Simulation summary

benzene adsorbed on bare α-Al2O3(0001), coverage 0.73 per nm², intact | RPBE-D3//r²SCAN+rVV10 | adsorption energy (negative if bound): -0.91 eV
Al + La system (two neutral atoms in free space), lowest electronic state found, spin-unrestricted | scalar-relativistic r²SCAN | expectation value of S² (0.25 Å apart): 3.00 | expectation value of S² (0.3 Å apart): 6.00 | expectation value of S² (0.35 Å apart): 2.04 | expectation value of S² (0.4 Å apart): 2.02 | expectation value of S² (0.45 Å apart): 2.01 | expectation value of S² (0.5 Å apart): 2.01
InGaZnO4 in the amorphous phase, O atom (bonded to 1 In, 1 Ga and 1 Zn; to 2 In, 1 Ga and 1 Zn without the defect; 2.34 Å from the defect) at an O vacancy (charge +2; the missing O was bonded to 1 In, 1 Ga and 2 Zn; nearest metals Zn at 2.2 Å, Zn at 2.4 Å, In at 2.4 Å, Ga at 3.0 Å and In at 3.6 Å) | r2SCAN (remark: such values missed their lab check; a learned potential made the glass; includes a lasting rearrangement of the glass) | quadrupole coupling C_Q of ¹⁷O: 6.04 MHz | field-gradient asymmetry η: 0.55
HF-mediated Si–O bond scission in the SiO2 model cluster Si(OSiH3)(OH)2-OSiH3 in water, no further explicit waters, etchant at 1 mol/L, associative path | r²SCAN-D4/SMD//B3LYP-D4 (remark: this method missed its lab check) | Gibbs energy of the reactant complex relative to the separated reactants (25 °C): 6.2 kJ/mol | Gibbs energy of the first transition state relative to the separated reactants (Si-F forms and H transfer, 25 °C): 93.0 kJ/mol | Gibbs energy of the intermediate relative to the separated reactants (adduct, 25 °C): 5.6 kJ/mol | Gibbs energy of the second transition state relative to the separated reactants (Si-O breaks and H transfer, 25 °C): 85.6 kJ/mol | Gibbs energy of the product complex relative to the separated reactants (25 °C): -8.5 kJ/mol
SiGe (F-43m) with In on 3.12% of the Ge sites (7.3×10²⁰ cm⁻³), ordered alloy, periodic array of neutral dopants, at the undoped r2SCAN lattice, no spin-orbit coupling | r2SCAN (remark: not checked against measurements) | Fermi level below the valence band edge: 0.276 eV | Fermi level below the conduction band edge: 0.946 eV
N2OSi2, O PKA, sinoite structure, axes c < b < a, bonded to 2 Si, 200-atom cell at 0 K, kicked along [-0.25 0.08 -1], 75° from pointing at a bonded neighbour, on a line that passes 0.5 Å from the Si atom 4.8 Å ahead, one trajectory after a recoil of 10.9 eV | HSE06 on r²SCAN geometries (remark: not checked against measurements) | potential energy over the perfect crystal's (at the trajectory's highest frame): 9.33 eV
beta-N4Si3, Si_N–Va_N, on the N site with 3 Si neighbours at a mean 1.74 Å and the N site with 3 Si neighbours at a mean 1.74 Å, net spin 1 μB at charge -1 and 0 μB at charge -2 | HSE06 (remark: one charge is never the lowest (negative U); such barriers missed their lab check, and real ones can be far lower) | classical capture barrier from the configuration-coordinate curves (electron capture at charge -1): 0.95 eV | Marcus capture barrier (electron capture at charge -1): 0.65 eV
bare Ru(0001), HfCl4 adsorbed on a full inhibitor layer of 2,2,6,6-tetramethyl-3,5-heptanedione (enol) (bound by Hthd → C11H19O2* + ½ H2; 1.9 per nm²), less one molecule per cell,, 1.57 nm² cell | transition-state theory on r²SCAN+rVV10 (remark: not checked against measurements; with estimated vibrations) | Arrhenius activation energy of molecular desorption (250 °C): 2.98 eV | log10 of the prefactor of molecular desorption in s⁻¹ (250 °C): 17.6 | log10 of the rate constant of molecular desorption in s⁻¹ (150 °C): -17.9 | log10 of the rate constant of molecular desorption in s⁻¹ (250 °C): -11.1 | log10 of the rate constant of molecular desorption in s⁻¹ (350 °C): -6.5
the gas-phase dissociative electron attachment e⁻ + CuCl(NH2) → CuCl⁻ + NH2 | CCSD(T)//ωB97X-D3(BJ) (remark: not checked against measurements) | thermochemical threshold energy at 0 K: 0.97 eV
Mo in Im-3m, in hydrostatic tension | r2SCAN (remark: past the first instability in r2SCAN) | volume change (at 18% mean linear strain): 64.3 % | volume change (at 20% mean linear strain): 72.8 %
ScAl in Pm-3m, Al vacancy | r2SCAN | relaxation volume (108-site supercell): -3.0 Å³
F + Rb system (two neutral atoms in free space), lowest electronic state found, relative to the separate atoms | scalar-relativistic LDA (remark: not checked against measurements) | interaction energy (0.45 Å apart): 932.5 eV | interaction energy (0.5 Å apart): 694.6 eV | interaction energy (0.6 Å apart): 404.6 eV | interaction energy (0.7 Å apart): 236.7 eV | interaction energy (0.8 Å apart): 137.4 eV | interaction energy (0.9 Å apart): 80.35 eV